Computed values

Calculations on Ti4ZnInO2 (space group P-6m2) (-2.4% biaxial strain in the (10-10) plane) with DFT-PBEsol (remark: without LO-TO splitting) yield a highest phonon wavenumber at q = 0 (without LO–TO splitting) of 535 cm^-1.
With DFT-HSE06, we obtain for Mg2HgSeTe2 (space group Cm) (on the lattice of Cd2HgSeTe2) (remark: without LO-TO splitting) a highest phonon wavenumber at q = 0 (without LO–TO splitting) of 259 cm^-1.
Calculations on Pb3ZnSTe3 (space group R3m) with DFT-HSE06 (remark: without LO-TO splitting) yield a highest phonon wavenumber at q = 0 (without LO–TO splitting) of 302 cm^-1.
Calculations on ordered Sn0.4Si0.6 (space group R-3m) with DFT-PBEsol (remark: without LO-TO splitting) yield a highest phonon wavenumber at q = 0 (without LO–TO splitting) of 467 cm^-1.